We ran r2SCAN on an O atom (bonded to 3 In and 1 Zn; 2.52 Å from the defect) at interstitial H (charge -1; as H on metal; nearest metals In at 1.8 Å, In at 2.0 Å, Ga at 2.7 Å, Zn at 2.7 Å and Zn at 3.0 Å) in amorphous InGaZnO4 (remark: such values missed their lab check; a learned potential made the glass; usually not the lowest form at this charge; includes a lasting rearrangement of the glass) and found that its C_Q(¹⁷O) is -2.51 MHz and its electric-field-gradient (EFG) asymmetry η is 0.87.